Computed values

Crystal & Symmetry & Case & Functional & Remark & Result \\
\hline
B3 (zinc blende) Al$_{0.75}$Sc$_{0.25}$N with 2.08% of the anion sites substituted by P & - & relaxed lattice parameters and positions (zero stress), one Al$_{36}$Sc$_{12}$PN$_{47}$ SQS, no configurational averaging & DFT (LDA) & not checked against measurements & lattice parameter a 4.478 Å \\
zinc-blende SiGe & - & Zn incorporated on the Si sublattice, an ordered alloy, charge 0, spin 1, about C3v symmetry, nucleus: Ge with 3 Si at 2.37 to 2.40 Å and 1 Zn at 2.46 Å, with the most spin, mean of 3 alike & DD-PBE0 on HSE06 geometries & probably depends on the cell's size; the isotropic part lacks core polarization & ⁷³Ge Fermi contact hyperfine interaction -8.52 MHz; anisotropic ⁷³Ge hyperfine coupling constant b (A∥ = a + 2b) -3.57 MHz \\
NbAl$_{3}$ & I4/mmm, no. 139 & D0₂₂, [111] uniaxial-stress tension (transverse and shear stresses zero) & RPBE & the same calculation in r2SCAN missed its lab check; in r2SCAN an instability sets in before the peak & theoretical tensile strength, taken at the first true-stress peak 20.1 GPa \\
an adlayer of RhCp on Rh(100) & - & 1.16 nm² cell & r2SCAN+rVV10//rev-vdW-DF2 & not checked against measurements; at best metastable in rev-vdW-DF2; lies above a mixture of thinner and denser layers in rev-vdW-DF2 & E$_{f}$ per adsorbate at 4.3 nm⁻² (average, referenced to Rh(s), CH$_{4}$(g) and H$_{2}$(g)) 5.56 eV \\
HfZrO$_{4}$ & Pc, no. 7 & C incorporated on the O sublattice neighboring Y incorporated on the Hf sublattice, polar orthorhombic phase, Hf and Zr in alternate (001) planes, charge +1, on the O site with 2 Zr at 2.04 to 2.16 Å and 1 Hf at 2.13 Å, atom: Zr with 6 O at 2.03 to 2.28 Å and 1 C at 2.12 Å, 2.1 Å from the defect & DFT-r2SCAN & - & QTAIM atomic charge of Zr in the ground state 2.45 e; Bader charge difference Δq of Zr (defective minus pristine crystal) -0.22 e \\
a-SiO$_{2}$ (4.1 OH/nm²) & - & etch step (*O)SiF3 + H(g) → *OH + SiF3(g) (H• breaking the last Si-O back bond, from the O side; once the site has reacted with 2 HF), site Si initially bonded to F (1.56 Å), F (1.57 Å), F (1.57 Å) and O (1.60 Å), breaking the 1.60 Å bond, 1.45 nm² cell & r2SCAN+rVV10 & one patch of a glass that a learned potential made; one site of one small amorphous model; the surface is metastable, as it has a lower form & Δμ$_{⊥}$ per cell (outward positive, post-step minus pre-step surface, any gas product gone) 0.16 e Å \\
interstitial H in the Al$_{2}$O$_{3}$/Ge(001) interface region & - & 0.2 Å into the Ge from interface 1, the upper (001) face of Ge against Al2O3, bonded to 1 O at charge +1, bonded to 1 Ge at charge -1 & DFT-r2SCAN & one site in one model; shallow levels aren't counted; its depth differs with its charge & q for all E$_{F}$ within the Ge band gap 1 e \\
Ru(0001) with 1 ML of H in fcc sites & - & F atom (in C4HF6; bonded to C; F-C 1.34 Å; one of 4 alike) of reacted hexafluorobutadiene (turned into C4HF6 (with H from the slab, on Ru)), surface coverage 0.99 nm⁻² & PBEsol ΔSCF on r2SCAN+rVV10 geometries & not checked against measurements; other products may be lower & core-level F 1s binding-energy shift (relative to F bonded to C in gaseous C4F6, a weighted mean over 6 such atoms, after adding the adsorbate-free surface's work function) -2.21 eV \\
pristine (110) facet of Mo & - & ordered monolayer of the carboxylic acid C7H5F9O2 (R-COOH → RCOO* + ½ H2, R = 1H,1H,2H,2H-perfluorohexyl) & r2SCAN+rVV10 on rev-vdW-DF2 geometries & this kind of calculation missed its lab check; at one density or more, a carboxylate has bent over, and binds through its carbon too & coverage Γ of lowest E per molecule (tested at 2.38, 2.86 and 3.58) 3.58 molecules/nm² \\
dissociation of adsorbed CH$_{3}$CH into CH$_{3}$C* and H* on Al-terminated Ni$_{2}$Al$_{3}$(10-11) & - & - & rev-vdW-DF2 & this method missed its lab check & intrinsic activation energy of the surface step, from the adsorbed reactant 1.36 eV \\
[Ru(C$_{2}$H$_{3}$O$_{2}$)(OH)(H$_{2}$O)$_{4}$] dissolved in water & - & octahedral, singlet, ligand bound by 1 carboxyl O; ligand, in any protonation state: acetate & B3LYP-D4/C-PCM with no outer waters & - & highest harmonic frequency 3807 1/cm \\
zinc-blende InP & F-43m & N on P's site next to a vacancy of In, charge -3 & DFT-r2SCAN & - & In Bader charge (mean of 3 atoms, 2.8 Å from defect centre) 1.00 e; P Bader charge (mean of 3 atoms, 3.0 Å from defect centre) -0.66 e; In Bader charge (mean of 6 atoms, 4.3 Å from defect centre) 0.78 e; P Bader charge (mean of 3 atoms, 5.1 Å from defect centre) -0.84 e \\
Hf$_{0.5}$Zr$_{0.5}$O$_{2}$/SiO$_{2}$ on a (001)-oriented silicon substrate & - & Si atom (bonded to 3 O at 1.62 to 1.67 Å and 1 Si at 2.42 Å; 1.3 Å from the defect's centre; 1.1 Å into the amorphous SiO2 from the SiO2/Hf0.5Zr0.5O2 interface nearest the channel's lower face) at an O vacancy (charge 0; 2.3 Å into the amorphous SiO2 from the SiO2/Hf0.5Zr0.5O2 interface nearest the channel's lower face) in a stack & PBEsol ΔSCF on HSE06 geometries & atoms' shifts narrowly missed their lab check; one small model of the interface; includes a wider rearrangement of the stack; the frozen core made Si's shifts 12% too large in test molecules; includes this model's interface dipole & binding-energy shift of the Si 2p photoemission line from its mean position in the defect-free Si interior 2.54 eV; initial-state part of ΔE$_{B}$(Si 2p) w.r.t. the mean E$_{B}$ of interior sites in the Si with the defect absent 1.02 eV; screening contribution to the Si 2p binding-energy shift with respect to the average inside the silicon without the defect 1.52 eV \\
Zn on Hf's site near the interface of amorphous HfO2 on amorphous InGaZn4O7 & - & 1.1 Å into the amorphous HfO2 from interface 2, at a site bonded to 6 O & DFT-HSE06 & one site in one model & total spin magnetisation in charge state -2 0.00 μ_B; d(Zn–O), shortest bond of the Zn atom, q = -2 1.929 Å; IAO atomic charge of Zn for the defect in charge state -2 1.49 e \\
sapphire (Al$_{2}$O$_{3}$) & - & La incorporated on the Al sublattice neighboring a vacant O site, net spin moment: 1 μB for charge -1, 0 μB for charge -2 & DD-r2SCAN & the spin is unsure & (1−/2−) defect level above the top of the valence band 9.20 eV; (1−/2−) defect level below the bottom of the conduction band 0.95 eV \\
pristine β-Si$_{3}$N$_{4}$(0001) & - & etch step *NH2 + *NH → *N + NH3(g) (NH3 forming from NH2 and a neighbouring NH; once the site has reacted with 3 HBr), 1.50 nm² surface cell & r2SCAN+rVV10 & not checked against measurements; the initial surface may have a lower form; the surface is metastable, as it has a lower form & activation energy 1.07 eV; E$_{a}$,rev (from adsorbed products) 1.45 eV; overall energy barrier (largest increase from any state to a subsequent one, including desorption) 2.11 eV \\
GaN(10-10), with one F on each top Ga and one H on each top N & - & surface Ga atom (bonded to 3 N, and to Cl of the adsorbate; 1.6 Å below the adsorbate-free surface's top heavy atom) beside reacted SiMe3Cl (split into C3H9FSi (with F from the slab, with no bond to the surface) and Cl (on Ga)), surface coverage 1.01 nm⁻² & r2SCAN+rVV10 & other products may be lower & distance from Ga to its nearest bonded N neighbour 1.94 Å; Ga-N bond length (max) 1.95 Å; bond length between surface Ga and adsorbate Cl 2.16 Å \\
amorphous indium gallium zinc oxide with an atomic ratio of In:Ga:Zn = 1:4:1 & - & O atom (neighbours Ga at 1.78 Å (which has 3 O), Zn at 1.94 Å (5 O), Zn at 2.03 Å (5 O); 3.08 Å from the defect) at an O vacancy holding one H (charge 0; as H on metal; the missing O was bonded to 1 In and 2 Ga; nearest metals Ga at 1.7 Å, In at 2.2 Å, Ga at 2.9 Å, Ga at 3.2 Å and Ga at 3.6 Å) & HSE06 on r2SCAN geometries & a learned potential made the glass; it may ionize in a larger cell; this form is never the stable one in HSE06 & integrated s spin density within the atom's PAW sphere 0.005 electrons; α minus β p-electron population in the atom's PAW sphere 0.080 electrons \\
Mo$_{2}$C & Pbcn, no. 60 & B interstitial migration, in the direction of most rapid transport, [001] & RPBE + harmonic transition-state theory on rescaled r2SCAN geometries and vibrations & not checked against measurements; one saddle of the network is mostly a move of host atoms, with an assumed prefactor; most of the impurity would be trapped at vacancies, so a measured diffusivity would be lower & log₁₀[D(100 °C)/(m² s⁻¹)] -34.7; log₁₀[D(400 °C)/(m² s⁻¹)] -21.8; log₁₀[D(800 °C)/(m² s⁻¹)] -15.9; activation energy for diffusion from the Arrhenius slope at 400 °C 2.13 eV; log₁₀ of the diffusivity prefactor in m²/s at 400 °C -5.9 \\
non-crystalline Ga-Zn oxide of metal composition Ga:Zn = 1:2 & - & H atom (neighbours Ga at 1.65 Å (which has 3 O), Zn at 1.94 Å (3 O); nearest O at 2.70 and 2.75 Å) at an O vacancy holding one H (charge 0; as H on metal; the missing O was bonded to 1 Ga and 3 Zn; nearest metals Zn at 1.7 Å, Zn at 2.0 Å, Zn at 2.1 Å, Ga at 2.2 Å and Zn at 3.3 Å) & DFT-r2SCAN & not checked against measurements; a learned potential made the glass; this form is never the stable one in HSE06 & A$_{iso}$(¹H) 88 MHz; weakest principal hyperfine coupling to the hydrogen-1 nucleus 79.0 MHz; principal ¹H hyperfine coupling constant of intermediate magnitude 79.0 MHz; ¹H A-tensor principal value (largest by absolute value) 107 MHz \\
Ni & Fm-3m, no. 225 & close-packed B-type step (triangular microfacet) on the (111) surface, obtained from the unreconstructed stepped (775) surface with single-layer steps and 13.4 Å terraces & DFT-PBEsol & the same calculation in r2SCAN+rVV10 missed its lab check & energy to form one repeat length of step edge 415 meV; step formation energy β per unit length 169.7 meV/Å \\
dissociation of adsorbed MoOI$_{4}$ into MoI$_{4}$* and O* on Si-terminated Mo$_{5}$Si$_{3}$(110) & - & - & r2SCAN+rVV10//rev-vdW-DF2 & this method puts whole depositions too far uphill & energy of reaction with all species adsorbed separately -0.28 eV \\
3C-SiC & - & interstitial Si, 3C polytype, charge 0, C2v symmetry, local vibrational mode: the highest of 4, mainly a stretch of C-Si & DFT-r2SCAN & may lie within the host's longitudinal optical band & change in harmonic wavenumber when the defect's silicon-28 atom is replaced by silicon-30 -3.2 1/cm \\
a Si dangling bond (backed by two C and one O) near the interface of SiO2 on 3C-SiC(001) & - & 0.8 Å into the 3C-SiC from interface 1, total charge 0, reaction: Si• + H2O → Si-OH + H & RPBE + transition-state theory with a kT/h prefactor & one path at one site in one model; the bonds that change differ from those named; a higher saddle may be missing; more than one step, with one saddle converged; the products have a lower arrangement; not checked against measurements & base-10 logarithm of the reverse rate constant (s⁻¹) including zero-point energy at 125 °C 8.2; base-10 logarithm of the reverse rate constant (s⁻¹) including zero-point energy at 400 °C 10.3 \\